First-principles data

Calculations on orthorhombic GdBiCuO4 [Cmcm] with r²SCAN yield a density ρ of 8.86 g cm⁻³ and a cohesive energy of the solid of 5.04 eV atom⁻¹.
Calculations on orthorhombic Sr3Co2O5Cl2 [Fmmm] with r2SCAN+U yield a density ρ of 4.80 g cm⁻³ and a ΔE vs. competing phases of 16 meV/atom.
Calculations on SOCl2 [P21/c] with r2SCAN+D4 yield a density ρ of 1.96 g cm⁻³ and a ΔE vs. competing phases of 17 meV/atom.
With r2SCAN+rVV10, we obtain for CrI2 [Immm] a density ρ of 4.38 g cm⁻³, a ΔE vs. competing phases of 104 meV/atom and a cohesive energy of the solid of 2.71 eV atom⁻¹. In the lab, CrI2 (phase not stated) shows a density of 5.1 g/cm³ (298 K) and a cohesive energy of 2.65 eV per atom (heats of formation).